Relaxed structures from a DFT study of interstitial Cu at the 90° Shockley partial in Ge (Fd-3m)

They can include metastable forms and reference structures, such as a clean host or a free molecule. Learned potentials proposed many of the starting structures, and made any amorphous part.

The defect in the dipole's cell (CuGe576, net moment 1 μB), relaxed in r2SCAN:
577
Lattice="19.6666 -19.7399 -0.006 21.9507 19.7399 -0.0039 0 0 16.0607" pbc="T T T"
Ge 17.192 -13.556 0.041
Ge 24.108 -13.558 0.037
Ge 19.503 -12.735 0.033
Ge 26.374 -12.689 0.028
Ge 12.461 -10.268 0.029
Ge 10.131 -6.038 0.046
Ge 32.094 6.124 0.038
Ge 34.443 6.97 0.041
Ge 27.412 9.462 -0.005
Ge 29.751 10.295 0.027
Ge 15.837 12.703 0.033
Ge 22.712 12.746 0.036
Ge 18.109 13.559 0.04
Ge 25.024 13.569 0.045
Ge 21.94 -16.855 0.094
Ge 17.293 -16.019 0.08
Ge 7.799 -6.94 0.051
Ge 10.12 -3.515 0.069
Ge 33.176 -3.05 0.102
Ge 5.277 -2.867 0.11
Ge 36.933 2.881 0.09
Ge 9.04 3.03 0.114
Ge 4.542 3.729 0.097
Ge 18.016 16.009 0.095
Ge 24.922 16.03 0.089
Ge 20.281 16.865 0.097
Ge 39.644 -0.411 0.176
Ge 2.59 0.424 0.192
Ge 37.292 0.423 0.236
Cu 33.101 1.516 0.171
Ge 4.944 -0.407 0.262
Ge 9.488 0.652 0.545
Ge 32.616 -0.732 0.658
Ge 11.862 0.669 1.492
Ge 30.275 -0.677 1.605
Ge 16.445 -0.413 1.766
Ge 23.385 -0.406 1.839
Ge 18.803 0.414 1.831
Ge 25.741 0.42 1.786
Ge 29.776 -10.225 1.939
Ge 32.086 -7.088 1.939
Ge 25.218 -6.998 1.944
Ge 20.665 -6.161 1.944
Ge 27.516 -6.2 1.924
Ge 27.56 -3.767 1.889
Ge 20.772 -3.699 1.904
Ge 13.729 -3.626 1.897
Ge 29.864 -3.063 1.885
Ge 16.132 -2.862 1.893
Ge 23.103 -2.859 1.896
Ge 19.096 2.867 1.891
Ge 26.058 2.87 1.896
Ge 12.307 3.05 1.863
Ge 28.455 3.645 1.904
Ge 21.428 3.709 1.903
Ge 14.62 3.756 1.878
Ge 14.679 6.195 1.921
Ge 21.542 6.171 1.944
Ge 16.979 6.999 1.943
Ge 10.122 7.101 1.938
Ge 12.433 10.237 1.945
Ge 20.665 -13.563 2.047
Ge 16.011 -12.735 2.045
Ge 22.957 -12.734 2.038
Ge 15.978 -10.263 2.007
Ge 22.915 -10.28 1.994
Ge 11.29 -9.417 2.04
Ge 18.307 -9.449 1.994
Ge 25.205 -9.44 1.983
Ge 18.336 -6.985 1.952
Ge 11.304 -6.907 2.042
Ge 34.358 -6.247 2.043
Ge 13.664 -6.111 1.957
Ge 28.536 6.128 1.959
Ge 7.851 6.257 2.047
Ge 30.896 6.929 2.047
Ge 23.871 6.998 1.953
Ge 17 9.445 1.985
Ge 30.919 9.44 2.036
Ge 23.907 9.464 1.995
Ge 19.293 10.283 1.996
Ge 26.236 10.283 2.008
Ge 19.256 12.737 2.043
Ge 26.213 12.756 2.046
Ge 21.547 13.571 2.049
Ge 18.484 -16.85 2.098
Ge 20.774 -16.019 2.093
Ge 13.688 -13.57 2.068
Ge 6.587 -6.142 2.064
Ge 34.305 -3.814 2.111
Ge 6.509 -3.667 2.104
Ge 36.533 -2.896 2.103
Ge 8.827 -2.766 2.116
Ge 5.69 2.897 2.115
Ge 35.748 3.7 2.104
Ge 7.911 3.826 2.11
Ge 21.442 16.027 2.097
Ge 23.732 16.858 2.105
Ge 1.478 -0.417 2.193
Ge 40.749 0.428 2.182
Ge 33.441 2.807 2.177
Ge 36.181 -0.447 2.254
Ge 6.053 0.445 2.294
Ge 8.432 -0.323 2.481
Ge 33.811 0.306 2.53
Ge 12.928 -0.31 3.574
Ge 29.221 0.309 3.648
Ge 15.326 0.426 3.748
Ge 19.919 -0.419 3.847
Ge 26.838 -0.422 3.781
Ge 28.627 -7.028 3.936
Ge 30.943 -6.324 3.937
Ge 24.111 -6.15 3.948
Ge 30.941 -3.924 3.908
Ge 17.28 -3.698 3.907
Ge 24.208 -3.692 3.91
Ge 19.639 -2.874 3.908
Ge 26.523 -2.871 3.89
Ge 12.559 -2.759 3.896
Ge 22.269 0.427 3.853
Ge 29.612 2.759 3.9
Ge 15.668 2.872 3.877
Ge 22.558 2.882 3.908
Ge 17.986 3.698 3.902
Ge 24.917 3.709 3.911
Ge 11.259 3.933 3.896
Ge 18.091 6.157 3.945
Ge 11.263 6.334 3.933
Ge 13.578 7.036 3.933
Ge 19.503 -12.735 4.049
Ge 26.373 -12.69 4.044
Ge 12.456 -10.279 4.046
Ge 19.465 -10.274 4.007
Ge 26.339 -10.257 3.995
Ge 14.796 -9.447 4.01
Ge 21.775 -9.447 3.997
Ge 28.629 -9.446 3.95
Ge 14.825 -6.962 3.969
Ge 21.802 -6.987 3.957
Ge 17.178 -6.164 3.955
Ge 25.026 6.175 3.956
Ge 20.402 6.994 3.956
Ge 27.379 6.978 3.972
Ge 13.579 9.455 3.954
Ge 20.435 9.454 3.998
Ge 27.412 9.461 4.011
Ge 15.87 10.265 3.998
Ge 22.745 10.284 4.008
Ge 29.751 10.296 4.044
Ge 21.939 -16.856 4.109
Ge 17.304 -16.018 4.103
Ge 17.193 -13.557 4.059
Ge 24.107 -13.559 4.053
Ge 7.8 -6.941 4.066
Ge 10.132 -6.038 4.062
Ge 10.121 -3.515 4.084
Ge 33.16 -3.009 4.123
Ge 5.278 -2.867 4.125
Ge 36.953 2.877 4.123
Ge 9.041 3.029 4.129
Ge 32.052 3.519 4.09
Ge 4.542 3.728 4.112
Ge 32.077 6.047 4.055
Ge 34.411 6.956 4.061
Ge 15.837 12.699 4.05
Ge 22.713 12.746 4.051
Ge 18.106 13.565 4.056
Ge 25.024 13.569 4.06
Ge 18.008 16.017 4.111
Ge 24.922 16.03 4.104
Ge 20.277 16.864 4.112
Ge 39.633 -0.414 4.194
Ge 2.591 0.424 4.207
Ge 37.277 0.412 4.247
Ge 4.944 -0.407 4.277
Ge 32.677 -0.637 4.581
Ge 9.49 0.652 4.559
Ge 11.863 0.669 5.506
Ge 30.32 -0.655 5.57
Ge 16.444 -0.413 5.781
Ge 18.802 0.415 5.848
Ge 25.734 0.422 5.808
Ge 27.524 -6.189 5.939
Ge 27.579 -3.751 5.903
Ge 20.769 -3.701 5.921
Ge 13.729 -3.627 5.913
Ge 29.889 -3.042 5.893
Ge 16.131 -2.863 5.908
Ge 23.1 -2.86 5.914
Ge 23.381 -0.407 5.858
Ge 19.095 2.867 5.906
Ge 26.064 2.871 5.912
Ge 12.307 3.05 5.878
Ge 28.467 3.642 5.92
Ge 21.427 3.709 5.918
Ge 14.619 3.756 5.893
Ge 14.679 6.195 5.936
Ge 15.973 -10.27 6.022
Ge 22.918 -10.277 6.01
Ge 29.776 -10.226 5.955
Ge 18.302 -9.453 6.009
Ge 25.208 -9.435 5.998
Ge 32.086 -7.091 5.954
Ge 18.333 -6.988 5.968
Ge 25.225 -6.992 5.96
Ge 20.662 -6.163 5.96
Ge 13.663 -6.112 5.972
Ge 28.541 6.126 5.974
Ge 21.542 6.17 5.959
Ge 16.979 6.998 5.958
Ge 23.871 6.999 5.969
Ge 10.122 7.101 5.953
Ge 17.001 9.443 6
Ge 30.92 9.433 6.049
Ge 23.907 9.464 6.01
Ge 12.433 10.236 5.961
Ge 19.292 10.284 6.01
Ge 26.236 10.283 6.023
Ge 18.491 -16.849 6.118
Ge 20.779 -16.017 6.111
Ge 13.674 -13.585 6.077
Ge 20.668 -13.561 6.063
Ge 15.999 -12.743 6.059
Ge 22.959 -12.731 6.054
Ge 11.289 -9.419 6.054
Ge 11.304 -6.909 6.057
Ge 34.357 -6.244 6.056
Ge 6.587 -6.141 6.079
Ge 34.296 -3.812 6.114
Ge 6.51 -3.667 6.118
Ge 36.521 -2.887 6.119
Ge 8.828 -2.766 6.13
Ge 33.385 2.768 6.116
Ge 5.691 2.896 6.13
Ge 35.702 3.68 6.105
Ge 7.912 3.826 6.125
Ge 7.852 6.256 6.062
Ge 30.902 6.922 6.05
Ge 19.255 12.739 6.056
Ge 26.213 12.756 6.061
Ge 21.547 13.571 6.064
Ge 21.442 16.027 6.111
Ge 23.732 16.858 6.119
Ge 1.479 -0.418 6.207
Ge 40.749 0.428 6.194
Ge 36.162 -0.434 6.279
Ge 6.056 0.445 6.307
Ge 8.435 -0.323 6.495
Ge 33.78 0.328 6.496
Ge 12.927 -0.31 7.589
Ge 29.259 0.319 7.639
Ge 26.864 -0.416 7.788
Ge 15.325 0.426 7.763
Ge 28.631 -7.025 7.95
Ge 30.949 -3.919 7.921
Ge 17.279 -3.698 7.923
Ge 24.215 -3.689 7.924
Ge 19.638 -2.873 7.924
Ge 26.532 -2.863 7.903
Ge 12.559 -2.759 7.911
Ge 19.918 -0.419 7.864
Ge 22.268 0.428 7.87
Ge 29.64 2.77 7.915
Ge 15.668 2.872 7.892
Ge 22.558 2.882 7.922
Ge 17.984 3.698 7.917
Ge 24.917 3.709 7.924
Ge 11.259 3.933 7.912
Ge 11.263 6.334 7.949
Ge 13.578 7.037 7.949
Ge 19.465 -10.274 8.022
Ge 26.341 -10.255 8.01
Ge 14.795 -9.447 8.025
Ge 21.775 -9.446 8.012
Ge 28.631 -9.443 7.965
Ge 14.824 -6.962 7.984
Ge 21.804 -6.986 7.972
Ge 30.945 -6.321 7.95
Ge 17.177 -6.164 7.97
Ge 24.114 -6.147 7.962
Ge 18.091 6.157 7.961
Ge 25.026 6.175 7.971
Ge 20.402 6.994 7.971
Ge 27.379 6.977 7.985
Ge 13.58 9.455 7.97
Ge 20.435 9.454 8.012
Ge 27.413 9.461 8.026
Ge 15.87 10.266 8.012
Ge 22.745 10.284 8.022
Ge 21.946 -16.854 8.124
Ge 17.292 -16.019 8.112
Ge 17.19 -13.558 8.072
Ge 24.11 -13.557 8.068
Ge 19.501 -12.735 8.063
Ge 26.375 -12.688 8.059
Ge 12.456 -10.28 8.06
Ge 7.8 -6.941 8.08
Ge 10.131 -6.038 8.076
Ge 10.12 -3.516 8.099
Ge 33.169 -3.013 8.137
Ge 5.279 -2.867 8.139
Ge 36.935 2.877 8.126
Ge 9.041 3.029 8.144
Ge 32.083 3.528 8.077
Ge 4.546 3.73 8.127
Ge 32.076 6.051 8.068
Ge 34.409 6.956 8.072
Ge 29.751 10.295 8.055
Ge 15.837 12.7 8.062
Ge 22.714 12.745 8.064
Ge 18.105 13.567 8.068
Ge 25.025 13.569 8.074
Ge 18.006 16.02 8.121
Ge 24.924 16.029 8.117
Ge 20.276 16.865 8.125
Ge 39.637 -0.413 8.206
Ge 2.598 0.425 8.217
Ge 4.949 -0.407 8.289
Ge 37.281 0.417 8.261
Ge 32.719 -0.634 8.573
Ge 9.489 0.652 8.575
Ge 11.862 0.669 9.522
Ge 30.35 -0.649 9.566
Ge 16.443 -0.413 9.797
Ge 25.751 0.422 9.817
Ge 20.772 -3.7 9.935
Ge 27.588 -3.744 9.917
Ge 13.728 -3.626 9.928
Ge 29.901 -3.034 9.906
Ge 16.13 -2.862 9.924
Ge 23.105 -2.858 9.927
Ge 23.391 -0.405 9.87
Ge 18.801 0.415 9.864
Ge 19.094 2.867 9.921
Ge 26.065 2.872 9.923
Ge 12.307 3.05 9.894
Ge 28.466 3.643 9.924
Ge 21.425 3.71 9.932
Ge 14.62 3.756 9.909
Ge 15.974 -10.268 10.036
Ge 22.92 -10.274 10.024
Ge 29.777 -10.224 9.97
Ge 18.303 -9.452 10.024
Ge 25.211 -9.432 10.013
Ge 32.087 -7.087 9.969
Ge 18.335 -6.987 9.982
Ge 25.229 -6.987 9.974
Ge 20.664 -6.161 9.975
Ge 27.529 -6.183 9.953
Ge 13.663 -6.111 9.986
Ge 28.541 6.127 9.988
Ge 14.679 6.195 9.952
Ge 21.541 6.171 9.974
Ge 16.979 7 9.974
Ge 23.871 6.999 9.983
Ge 10.123 7.102 9.969
Ge 17.001 9.445 10.015
Ge 23.907 9.464 10.025
Ge 12.434 10.239 9.976
Ge 19.293 10.283 10.024
Ge 26.236 10.284 10.037
Ge 18.491 -16.846 10.125
Ge 20.78 -16.015 10.121
Ge 13.676 -13.581 10.087
Ge 20.67 -13.559 10.076
Ge 16.001 -12.741 10.073
Ge 22.961 -12.729 10.068
Ge 11.289 -9.417 10.067
Ge 11.304 -6.907 10.071
Ge 34.359 -6.244 10.07
Ge 6.587 -6.142 10.093
Ge 34.303 -3.813 10.127
Ge 6.509 -3.667 10.134
Ge 36.528 -2.888 10.134
Ge 8.827 -2.766 10.146
Ge 33.387 2.775 10.113
Ge 5.692 2.897 10.146
Ge 35.704 3.684 10.119
Ge 7.913 3.826 10.14
Ge 7.853 6.257 10.078
Ge 30.9 6.931 10.058
Ge 30.919 9.439 10.062
Ge 19.257 12.737 10.067
Ge 26.213 12.756 10.076
Ge 21.549 13.57 10.078
Ge 21.445 16.026 10.122
Ge 23.735 16.858 10.132
Ge 1.49 -0.417 10.216
Ge 40.766 0.432 10.197
Ge 36.18 -0.434 10.294
Ge 6.054 0.445 10.323
Ge 8.433 -0.323 10.512
Ge 33.803 0.34 10.495
Ge 12.927 -0.31 11.605
Ge 29.278 0.31 11.655
Ge 26.877 -0.417 11.8
Ge 15.324 0.426 11.779
Ge 30.953 -3.914 11.938
Ge 17.28 -3.697 11.937
Ge 24.218 -3.687 11.937
Ge 19.639 -2.873 11.937
Ge 26.537 -2.862 11.916
Ge 12.558 -2.759 11.927
Ge 19.921 -0.418 11.877
Ge 22.273 0.427 11.882
Ge 29.621 2.767 11.924
Ge 15.668 2.872 11.908
Ge 22.555 2.882 11.934
Ge 17.986 3.698 11.933
Ge 24.912 3.709 11.933
Ge 11.259 3.933 11.927
Ge 19.468 -10.271 12.036
Ge 26.342 -10.253 12.025
Ge 14.797 -9.444 12.039
Ge 21.778 -9.444 12.026
Ge 28.631 -9.441 11.98
Ge 14.825 -6.96 11.998
Ge 21.806 -6.984 11.987
Ge 28.632 -7.022 11.965
Ge 30.946 -6.316 11.966
Ge 17.179 -6.163 11.984
Ge 24.116 -6.146 11.977
Ge 32.054 3.541 12.05
Ge 18.091 6.157 11.976
Ge 25.026 6.175 11.986
Ge 11.263 6.335 11.964
Ge 13.578 7.037 11.964
Ge 20.402 6.995 11.986
Ge 27.379 6.979 11.998
Ge 13.58 9.457 11.985
Ge 20.435 9.455 12.027
Ge 27.412 9.462 12.04
Ge 15.87 10.268 12.028
Ge 22.746 10.285 12.038
Ge 21.941 -16.854 12.139
Ge 17.303 -16.014 12.123
Ge 17.196 -13.553 12.084
Ge 24.109 -13.557 12.083
Ge 19.505 -12.732 12.077
Ge 26.375 -12.687 12.074
Ge 12.456 -10.275 12.073
Ge 7.799 -6.939 12.096
Ge 10.131 -6.037 12.091
Ge 10.12 -3.515 12.115
Ge 33.175 -3.005 12.144
Ge 36.949 2.886 12.133
Ge 4.543 3.73 12.142
Ge 32.077 6.061 12.074
Ge 34.412 6.961 12.083
Ge 29.751 10.298 12.069
Ge 15.838 12.702 12.077
Ge 22.713 12.746 12.08
Ge 18.11 13.561 12.081
Ge 25.024 13.569 12.09
Ge 18.018 16.011 12.128
Ge 24.923 16.03 12.133
Ge 20.285 16.863 12.137
Ge 5.278 -2.867 12.155
Ge 39.666 -0.412 12.207
Ge 2.593 0.425 12.235
Ge 9.041 3.03 12.16
Ge 4.945 -0.407 12.306
Ge 37.327 0.428 12.251
Ge 32.69 -0.625 12.548
Ge 9.488 0.652 12.591
Ge 11.862 0.669 13.537
Ge 30.351 -0.634 13.613
Ge 16.444 -0.413 13.811
Ge 25.754 0.417 13.83
Ge 20.773 -3.699 13.949
Ge 27.59 -3.74 13.933
Ge 13.729 -3.626 13.943
Ge 29.903 -3.024 13.921
Ge 16.131 -2.862 13.938
Ge 23.104 -2.858 13.94
Ge 23.394 -0.406 13.883
Ge 18.803 0.415 13.877
Ge 19.096 2.867 13.936
Ge 26.052 2.868 13.933
Ge 12.307 3.05 13.909
Ge 28.444 3.643 13.93
Ge 21.428 3.709 13.948
Ge 14.62 3.756 13.924
Ge 22.92 -10.274 14.039
Ge 29.778 -10.223 13.984
Ge 18.307 -9.447 14.039
Ge 25.211 -9.431 14.028
Ge 32.087 -7.084 13.984
Ge 18.337 -6.984 13.997
Ge 25.23 -6.986 13.989
Ge 20.666 -6.16 13.989
Ge 27.53 -6.18 13.969
Ge 13.664 -6.111 14.002
Ge 33.411 2.82 14.05
Ge 28.537 6.127 14.003
Ge 14.679 6.195 13.967
Ge 21.541 6.171 13.989
Ge 16.979 6.999 13.989
Ge 23.871 6.999 13.998
Ge 10.123 7.103 13.983
Ge 17.001 9.445 14.03
Ge 23.907 9.464 14.041
Ge 12.435 10.24 13.991
Ge 19.293 10.283 14.04
Ge 18.486 -16.847 14.142
Ge 20.776 -16.016 14.138
Ge 13.69 -13.565 14.095
Ge 20.668 -13.56 14.092
Ge 16.013 -12.731 14.086
Ge 22.96 -12.729 14.084
Ge 15.979 -10.261 14.05
Ge 11.29 -9.416 14.082
Ge 11.304 -6.906 14.087
Ge 34.36 -6.239 14.086
Ge 6.587 -6.142 14.11
Ge 34.313 -3.803 14.131
Ge 6.508 -3.667 14.15
Ge 36.551 -2.905 14.144
Ge 35.725 3.707 14.126
Ge 7.852 6.258 14.093
Ge 30.897 6.932 14.066
Ge 30.919 9.443 14.078
Ge 26.236 10.284 14.053
Ge 19.257 12.737 14.084
Ge 26.212 12.757 14.092
Ge 21.548 13.571 14.094
Ge 21.443 16.027 14.14
Ge 23.733 16.858 14.149
Ge 8.827 -2.766 14.162
Ge 1.482 -0.417 14.237
Ge 40.755 0.431 14.222
Ge 5.69 2.897 14.161
Ge 7.912 3.826 14.155
Ge 36.271 -0.451 14.278
Ge 6.053 0.446 14.339
Ge 33.923 0.305 14.384
Ge 8.432 -0.323 14.527
Ge 12.927 -0.31 15.62
Ge 29.267 0.314 15.692
Ge 26.867 -0.416 15.823
Ge 15.325 0.426 15.794
Ge 26.531 -2.864 15.932
Ge 12.559 -2.759 15.942
Ge 19.921 -0.418 15.891
Ge 22.273 0.427 15.895
Ge 29.59 2.781 15.933
Ge 15.669 2.872 15.923
Ge 17.986 3.698 15.948
Ge 11.258 3.933 15.942
Ge 26.34 -10.255 16.04
Ge 21.776 -9.446 16.041
Ge 28.63 -9.444 15.994
Ge 14.827 -6.957 16.014
Ge 21.804 -6.986 16.001
Ge 28.628 -7.026 15.98
Ge 30.944 -6.321 15.982
Ge 17.181 -6.161 16
Ge 24.114 -6.148 15.992
Ge 30.936 -3.918 15.956
Ge 17.281 -3.696 15.952
Ge 24.214 -3.689 15.952
Ge 19.64 -2.872 15.952
Ge 22.558 2.882 15.952
Ge 31.997 3.623 16.032
Ge 24.916 3.708 15.952
Ge 18.091 6.157 15.991
Ge 25.025 6.174 16.001
Ge 11.263 6.335 15.979
Ge 13.578 7.037 15.979
Ge 20.402 6.995 16.002
Ge 27.378 6.978 16.015
Ge 13.579 9.456 16
Ge 20.435 9.455 16.043
Ge 15.869 10.268 16.043
Ge 19.466 -10.273 16.052
Ge 14.802 -9.44 16.055
Ge 22.745 10.285 16.053
